Task: estimate the HSE06+D4 result for the trigonal Hg₂S₂SeZn (112̄0) surface (P3m1, no. 156) (10.4 Å film).
Answer: IP 6.07 eV

Q: What does GGA-PBEsol give for a (110) film of GaAs (about 8 Å thick, with P for the outermost As)?
A: The IP is 5.23 eV.

Q: What does rSCAN give for the 2H-GaP (112̄0) surface (3.8 Å film)?
A: The IP is 6.10 eV.
As measured, GaP (F-43m) has an ionisation energy of 6 eV (approximate).

Task: estimate the r²SCAN result for a freestanding sheet of Br₂Pb.
Answer: IP 7.33 eV

Q: What does r²SCAN give for the trigonal GeSi₃Sn₂ (112̄0) surface (P3m1, no. 156) (6.1 Å film, hydrogen-capped)?
A: The IP is 4.92 eV.

Task: estimate the r²SCAN result for the orthorhombic Ge₃Si₂Sn (0 1 0) surface (Imm2, no. 44) (6.1 Å film, hydrogen-capped).
Answer: IP 4.37 eV

Q: What does r²SCAN give for a freestanding sheet of rhombohedral B₄N₃P (R3̄m, no. 166) (2 layers)?
A: The IP is 6.24 eV.

Q: What does r²SCAN+rVV10 give for a freestanding sheet of monoclinic GeSe₆Sn₂ (C2/m, no. 12) (2 layers)?
A: The IP is 6.09 eV.